1. SiAs4Se8 (space group F-43m), bands: hse06, direction: fastest, kelvin: 300, field: 100, length: 50, mass: 0.5: ensemble Monte Carlo (on r2SCAN's valleys corrected by HSE06, with an input set by hand) (remark: with an input chosen by hand, with imaginary phonons left out) peak electron drift velocity 0.41 10⁷ cm/s, applied field needed to bring electrons to 90% of their highest drift velocity 130 kV/cm, drop in electron drift velocity from its peak to its value at twice the peak field 11 %, electron drift velocity at 100 kV/cm 0.33 10⁷ cm/s, electron ⟨E⟩ at 100 kV/cm 0.065 eV, electron v_avg from x = 0 to 50 nm under an applied field of 100 kV/cm 0.324 10⁷ cm/s
2. CsPd2Sb (cesium palladium antimonide) (space group Pmmn, #59): DFT-r2SCAN density 6.55 g/cc, formation energy with respect to competing phases -44 meV per atom, atomisation energy per atom 3.35 eV per atom, DOS at the Fermi level 0.46 per eV per atom